vacant O site near the interface of SiO2 on 4H-SiC (0001) and (000-1), in a-SiO2 2.6 Å from interface 1, the Si-face 4H-SiC(0001)/a-SiO2 interface; HISS (remark: one site in one model; shallow levels aren't counted); q(E_F = E_VBM), 4H-SiC: 2 e; stable charge q for a Fermi energy at the 4H-SiC conduction-band edge: 0.00 e